- B5P3AsSb (R3m): GGA-PBEsol lowest optical phonon at the zone centre (negative if imaginary) 92.65 cm⁻¹, lattice thermal conductivity across the c axis at 300 K 209.0 W/(m K)
- In3Ga5N8 (P3m1): r²SCAN lowest optical phonon at the zone centre (negative if imaginary) 43.18 cm⁻¹, mean lattice thermal conductivity at 300 K 57.84 W/(m K), lattice thermal conductivity across the c axis at 300 K 71.70 W/(m K), lattice thermal conductivity along the c axis at 300 K 30.12 W/(m K), mean lattice thermal conductivity at 300 K with a single isotope of each element 61.83 W/(m K)